We ran r²SCAN on Hf4C2Bi (space group R-3m) and found that its shortest Hf–C distance is 2.24 Å and its shortest Hf–Bi distance is 3.14 Å.